When glassy Ge24Si26Te26Se24 is calculated with r2SCAN+rVV10 (remark: a learned potential made the glass), the isochoric specific heat capacity from harmonic phonons at 500 K is 0.314 J/(g K) and the isochoric specific heat capacity from harmonic phonons at 600 K is 0.317 J/(g K). We ran r2SCAN+rVV10 on glassy Al0.55Hf0.45O0.827N0.599 (remark: a learned potential made the glass) and found that its isochoric specific heat capacity from harmonic phonons at 500 K is 0.444 J/(g K) and its isochoric specific heat capacity from harmonic phonons at 600 K is 0.464 J/(g K). We ran r2SCAN+rVV10 on glassy B47C7N46 (mass density 3.114 g cm⁻³) (remark: a learned potential made the glass; the glass is under strong stress) and found that its isochoric specific heat capacity from harmonic phonons at 100 K is 0.0884 J/(g K), its isochoric specific heat capacity from harmonic phonons at 150 K is 0.229 J/(g K), its isochoric specific heat capacity from harmonic phonons at 200 K is 0.406 J/(g K), its isochoric specific heat capacity from harmonic phonons at 250 K is 0.591 J/(g K), its isochoric specific heat capacity from harmonic phonons at 300 K is 0.768 J/(g K) and its isochoric specific heat capacity from harmonic phonons at 400 K is 1.07 J/(g K). We ran r2SCAN+rVV10 on glassy As28Sb32S40 (remark: a learned potential made the glass) and found that its isochoric specific heat capacity from harmonic phonons at 500 K is 0.334 J/(g K) and its isochoric specific heat capacity from harmonic phonons at 600 K is 0.337 J/(g K). When glassy Si9Te62Se29 is calculated with r2SCAN+rVV10 (remark: a learned potential made the glass), the isochoric specific heat capacity from harmonic phonons at 100 K is 0.183 J/(g K), the isochoric specific heat capacity from harmonic phonons at 150 K is 0.206 J/(g K), the isochoric specific heat capacity from harmonic phonons at 200 K is 0.217 J/(g K), the isochoric specific heat capacity from harmonic phonons at 250 K is 0.224 J/(g K), the isochoric specific heat capacity from harmonic phonons at 300 K is 0.228 J/(g K) and the isochoric specific heat capacity from harmonic phonons at 400 K is 0.232 J/(g K). We ran r2SCAN+rVV10 on glassy As16Se84 (remark: a learned potential made the glass) and found that its isochoric specific heat capacity from harmonic phonons at 100 K is 0.230 J/(g K), its isochoric specific heat capacity from harmonic phonons at 150 K is 0.269 J/(g K), its isochoric specific heat capacity from harmonic phonons at 200 K is 0.288 J/(g K), its isochoric specific heat capacity from harmonic phonons at 250 K is 0.298 J/(g K), its isochoric specific heat capacity from harmonic phonons at 300 K is 0.304 J/(g K) and its isochoric specific heat capacity from harmonic phonons at 400 K is 0.310 J/(g K). We ran r2SCAN+rVV10 on glassy 43.9In2O3·28.8MgO·27.3ZnO (remark: a learned potential made the glass) and found that its isochoric specific heat capacity from harmonic phonons at 100 K is 0.184 J/(g K), its isochoric specific heat capacity from harmonic phonons at 150 K is 0.272 J/(g K), its isochoric specific heat capacity from harmonic phonons at 200 K is 0.339 J/(g K), its isochoric specific heat capacity from harmonic phonons at 250 K is 0.387 J/(g K), its isochoric specific heat capacity from harmonic phonons at 300 K is 0.421 J/(g K) and its isochoric specific heat capacity from harmonic phonons at 400 K is 0.462 J/(g K). When glassy 66.7SiO2·20.3CaO·9.6P2O5·3.4Al2O3 is calculated with r2SCAN+rVV10 (remark: a learned potential made the glass), the isochoric specific heat capacity from harmonic phonons at 100 K is 0.280 J/(g K), the isochoric specific heat capacity from harmonic phonons at 150 K is 0.428 J/(g K), the isochoric specific heat capacity from harmonic phonons at 200 K is 0.549 J/(g K), the isochoric specific heat capacity from harmonic phonons at 250 K is 0.649 J/(g K), the isochoric specific heat capacity from harmonic phonons at 300 K is 0.732 J/(g K) and the isochoric specific heat capacity from harmonic phonons at 400 K is 0.857 J/(g K).